DFT results

GaAl3Ag6Sr2 (P-6m2, hexagonal) by MACE-MPA-0 (machine-learned potential) -> polycrystalline shear wave velocity 1.975 km s⁻¹, Debye temperature from elastic constants 236.3 K